AuB (space group P4/nmm) | TM | density of states within about 0.2 eV of the Fermi level: 0.340 states/eV per atom | mean Fermi velocity: 6.286 10⁵ m/s
RuTi3 (space group P4/mmm) | DFT-r2SCAN | density of states within about 0.2 eV of the Fermi level: 1.183 states/eV per atom | mean Fermi velocity: 2.860 10⁵ m/s | Drude plasma energy (mean over directions): 4.443 eV | Drude plasma energy (in the basal plane): 4.788 eV | Drude plasma energy (along c): 3.658 eV | resistivity times mean free path, ρλ (mean over directions): 8.710 10⁻¹⁶ Ω m²
V6N (space group P-31m), in the Mn6N lattice | r²SCAN+rVV10 | density of states within about 0.2 eV of the Fermi level: 1.151 states/eV per atom
MoTi2S5Se (space group P3m1) | r²SCAN+rVV10 | density of states within about 0.2 eV of the Fermi level: 0.269 states/eV per atom